Calculated properties

Crystal & Symmetry & Theory & Remark & Energy of mixing from Cs2LiSbBr6 and Cs2LiSbI6 in the Amm2 structure [meV/atom] \\
\hline
Cs2LiSbIBr5 & #8 & DFT (PBE) & doubtful: the cell and its end members may not have kept one structure & -3.279 \\